First-principles data

When Li2HfCl6 (lithium hafnium chloride) [R-3, no. 148] is calculated with r2SCAN+D4, the heat of formation is -2.17 eV/atom.
We ran r2SCAN+rVV10 on La2YGa intermetallic [P4/mmm, no. 123] and found that its heat of formation is -0.29 eV/atom.
When YInAl2 intermetallic [P4/mmm, no. 123] is calculated with DFT-r2SCAN, the heat of formation is -0.43 eV/atom.
When Li3Ag3Pb2 [R3m] is calculated with DFT-r2SCAN, the heat of formation is -0.20 eV/atom.
When InBF4 [Pnma, no. 62] is calculated with DFT-r2SCAN, the heat of formation is -2.73 eV/atom.
We ran r2SCAN+rVV10 on Sb2As2Se5I2 [C2] and found that its heat of formation is -0.19 eV/atom.
We ran DFT-r2SCAN on BaMgGeS4 [I-4, no. 82] and found that its heat of formation is -1.40 eV/atom.
We ran DFT-HSE06 on K2HfF6 (potassium hafnium fluoride) [Fm-3m, no. 225] and found that its heat of formation is -3.50 eV/atom.
We ran DFT-r2SCAN on YbHCl [P4/nmm] and found that its heat of formation is -1.70 eV/atom.
When LiYRuRh3 [P63mc] is calculated with DFT-r2SCAN, the heat of formation is -0.36 eV/atom.
We ran DFT-PBE on SrW2P2 (strontium tungsten phosphide) [P-6m2, no. 187] and found that its heat of formation is -0.49 eV/atom.
We ran r2SCAN+rVV10 on Ba4PtSe3 (barium platinum selenide) [Pm-3m, no. 221] and found that its heat of formation is -1.96 eV/atom.
As measured, PtBr2 (phase not stated) has a formation enthalpy of -82 kJ/mol (298 K). We ran DFT-r2SCAN on PtBr2 (platinum bromide) [Pnnm, no. 58] and found that its heat of formation is -0.28 eV/atom.
We ran DFT-r2SCAN on SrNiGeH [P4/nmm, no. 129] and found that its heat of formation is -0.56 eV/atom.
When Hf2CTe [P63/mmc, no. 194] is calculated with DFT-r2SCAN, the heat of formation is -0.94 eV/atom.
When Bi2TaO4(AsO4) [I-4] is calculated with DFT-r2SCAN, the heat of formation is -1.90 eV/atom.
When Na2Zr(O2)3 [P-62m, no. 189] is calculated with DFT-r2SCAN, the heat of formation is -1.54 eV/atom.
When MgMoAl2 [I4/mmm] is calculated with DFT-r2SCAN, the heat of formation is -0.20 eV/atom.
When Hf3N (hafnium nitride) [P63/mmc, no. 194] is calculated with DFT-r2SCAN, the heat of formation is -0.97 eV/atom.
When LiInP2Se6 [P-31c, no. 163] is calculated with r2SCAN+rVV10, the heat of formation is -0.53 eV/atom.
When BiPaO4 (bismuth protactinium oxide) [R-3m, no. 166] is calculated with r2SCAN+rVV10, the heat of formation is -2.92 eV/atom.
When Zr5InSb2 [I4/mcm] is calculated with r2SCAN+rVV10, the heat of formation is -0.71 eV/atom.
We ran DFT-r2SCAN on ScMgIr2 intermetallic [Fm-3m, no. 225] and found that its heat of formation is -0.77 eV/atom.
When Be3Al3C3N [R-3m] is calculated with DFT-r2SCAN, the heat of formation is -0.45 eV/atom.